Computed values

Calculations on a symmetric Σ7 (321)[-111] tilt grain boundary in RuAl (CsCl structure) decorated with S on Ru sites (boundary loaded with 3.0 solute atoms per nm²) with r2SCAN meta-GGA yield a nearest-neighbor S-Ru distance (shortest) of 2.34 Å, a nearest-neighbor S-Al distance (shortest) of 2.46 Å, a net Bader charge of the S solute atom of -1.25 e and an expansion normal to the boundary relative to the clean boundary of 0.28 Å. Calculations on the reaction Si-Si + H2O → Si-OH + H-Si of one molecule with one Si-Si bond in Si40C44H60 model of a-SiC:H at 42 at% H (for a typical Si–Si bond of 2.41 Å, with 3 C and 1 Si neighbors on the attacked atom and 3 C and 1 Si on the leaving atom, whose other bonds make angles of 100°, 104° and 118° with this bond) with r2SCAN+rVV10 (remark: this method missed its lab check on reaction energies; the glass is a bond-switching model) yield a ΔrE relative to the infinitely separated molecule and glass, negative if exoergic of -0.30 eV. With HSE06-D3(BJ)//r2SCAN+rVV10 with a ωB97M-V cluster correction, we obtain for the reaction O-H* + WCl5 → O-WCl4* + HCl on methyl-terminated amorphous SiO2 with residual OH (2.8 Si-CH3 and 1.4 OH per nm²), a model of SiOCH (lateral cell area: 1.45 nm²) (remark: r2SCAN+rVV10 missed its lab check on barriers; one patch of a glass that a learned potential made; the slab may have a lower form) a transition-state energy relative to the separated reactants of -0.35 eV. Calculations on bis(ethylcyclopentadienyl)ruthenium adsorbed on a full inhibitor layer of (dimethylamino)trimethylsilane (bound by SiMe3(NMe2) + H* → SiC3H9* + C2H7N; 3.9 per nm²), less one molecule per cell, on a-Ta2O5 with an OH site density of 4.7 sites/nm² (lateral cell area: 1.27 nm²) with transition-state theory on rev-vdW-DF2//r2SCAN+rVV10 (remark: not checked against measurements; crowded by its periodic images; one patch of a glass that a learned potential made; the slab has a lower form; with estimated vibrations) yield an Arrhenius activation energy of molecular desorption at 250 °C of 0.59 eV, a log10 of the first-order rate constant for molecular desorption in s⁻¹ at 150 °C of 11.2 and a log10 of the first-order rate constant for molecular desorption in s⁻¹ at 250 °C of 12.6.